First-principles data

With r²SCAN+rVV10, we obtain for the CuTe (001)/Ga₂AsP (100) [zincblende (110)] interface, coincidence cell 2 a shortest interatomic distance across the interface of 3.21 Å and an interface dipole potential of -0.417 eV.

With r²SCAN+rVV10, we obtain for the PtSe₂ (0001)/CaSO₄ (001) interface a shortest interatomic distance across the interface of 3.00 Å and an interface dipole potential of 0.0456 eV.

With r²SCAN+rVV10, we obtain for the Al (111)/Lu₂WO₆ (001) interface a shortest interatomic distance across the interface of 1.76 Å and an interface dipole potential of 0.403 eV.

With r²SCAN+rVV10, we obtain for the Ti (0001)/hexagonal BN (0001) interface a shortest interatomic distance across the interface of 2.21 Å and an interface dipole potential of 1.67 eV.

With r²SCAN+rVV10, we obtain for the Ag (111)/CoSb₃ (110) interface a shortest interatomic distance across the interface of 2.51 Å.

With r²SCAN+rVV10, we obtain for the Sc₂S₃ (001)/Ba₂BiSbO₆ (011̄2) interface a shortest interatomic distance across the interface of 1.97 Å.

With r²SCAN+rVV10, we obtain for the VRh₃ (100)/Y₃TaO₇ (010) interface a shortest interatomic distance across the interface of 1.72 Å and an interface dipole potential of 0.757 eV.

Calculations on Fm-3m Ag(100) on P21/c As2S3(010) with r²SCAN+rVV10 yield a shortest interatomic distance across the interface of 2.54 Å and an interface dipole potential of -0.328 eV.

With r²SCAN+rVV10, we obtain for the Y₂C (101̄4)/AlInAs₂ (001) [zincblende (100)] interface a shortest interatomic distance across the interface of 2.30 Å and an interface dipole potential of -1.32 eV.

With r²SCAN+rVV10, we obtain for Pm-3m LaPd3(100) on P-3m1 La2O2Se(01-11) a shortest interatomic distance across the interface of 2.38 Å and an interface dipole potential of 1.48 eV.

Calculations on the ZrSi₂ (010)/cubic HfO₂ (111) interface with r²SCAN+rVV10 yield a shortest interatomic distance across the interface of 2.22 Å and an interface dipole potential of -0.567 eV.

With r²SCAN+rVV10, we obtain for Pm-3m ZrRu(110) on Pnma YScO3(001) a shortest interatomic distance across the interface of 2.06 Å and an interface dipole potential of 1.29 eV.

Calculations on Fm-3m ErAs(100) on F-43m AgI(100) with r²SCAN+rVV10 yield a shortest interatomic distance across the interface of 2.53 Å and an interface dipole potential of -0.538 eV.

With r²SCAN+rVV10, we obtain for the RuO₂ (100)/CdO (100) interface a shortest interatomic distance across the interface of 1.93 Å and an interface dipole potential of 1.31 eV.

Calculations on the V₂AlC (0001)/t-ZrO₂ (001) interface with r²SCAN+rVV10 yield a shortest interatomic distance across the interface of 1.98 Å and an interface dipole potential of 0.853 eV.

With r²SCAN+rVV10, we obtain for the Ti (0001)/monoclinic HfZrO₄ (102) [ferroelectric hafnia (210)] interface a shortest interatomic distance across the interface of 2.04 Å and an interface dipole potential of 1.91 eV.

Calculations on P41212 Ti5Si4(001) on P-421m BaS3(001) with r²SCAN+rVV10 yield a shortest interatomic distance across the interface of 2.32 Å and an interface dipole potential of -0.930 eV.

With r²SCAN+rVV10, we obtain for the HfB₂ (101̄1)/BaAgSb (101̄0) interface a shortest interatomic distance across the interface of 2.25 Å and an interface dipole potential of 0.850 eV.

With r²SCAN+rVV10, we obtain for the Ag (110)/K₂SiF₆ (110) interface, coincidence cell 3 a shortest interatomic distance across the interface of 2.50 Å and an interface dipole potential of 0.484 eV.

With r²SCAN+rVV10, we obtain for the NiSi (001)/In₄Se₃ (010) interface a shortest interatomic distance across the interface of 2.38 Å and an interface dipole potential of 0.324 eV.

Calculations on P-6m2 NbN(10-11) on P63mc BeO(10-10), fit 2 with r²SCAN+rVV10 yield a shortest interatomic distance across the interface of 2.22 Å and an interface dipole potential of 0.196 eV.

Calculations on the Tc (0001)/K₂PtS₂ (001) interface, coincidence cell 2 with r²SCAN+rVV10 yield a shortest interatomic distance across the interface of 3.29 Å and an interface dipole potential of 2.66 eV.

Calculations on I4/m Ti4O5(001) on P41212 TeO2(101) with r²SCAN+rVV10 yield a shortest interatomic distance across the interface of 1.69 Å and an interface dipole potential of -2.20 eV.

With r²SCAN+rVV10, we obtain for the RbLuSe₂ (101̄4)/trigonal SiO₂ (101̄0) interface a shortest interatomic distance across the interface of 2.05 Å.